DFT results

With r2SCAN, we obtain for cleavage along the (0001) plane of hexagonal BeO [#186] (wurtzite, cleaved between planes 1.65 Å apart, Be-terminated on one face and O-terminated on the other) (remark: may depend on the slab's thickness) a largest local moment μ_max in the unrelaxed, widely separated halves of 0.37 μ_B.